Computed values

Compound & System & Method & Remark & Result \\
\hline
AlN (aluminum nitride) & complex of Li incorporated on the Al sublattice and C incorporated on the N sublattice, S = 1/2 center, net charge -2, symmetry ~C3v & DD-PBE0 on HSE06 geometries & - & net spin on all the Al atoms 0.07 electrons; net spin on all the C atoms 0.69 electrons; net spin on all the Li atoms 0.08 electrons; net spin on all the N atoms 0.16 electrons \\
theta-alumina & complex of Si incorporated on the Al sublattice and Hf incorporated on the Al sublattice, charge state +1, total spin 1/2, on two Al sites coordinated by 4 and 6 O atoms at average distances of 1.77 and 1.93 Å respectively, approximate point group Cs & PBEsol on HSE06 geometries & this charge is never the stable one & net spin on all the Al atoms 0.24 electrons; net spin on all the Hf atoms 0.36 electrons; net spin on all the O atoms 0.39 electrons; net spin on all the Si atoms 0.00 electrons \\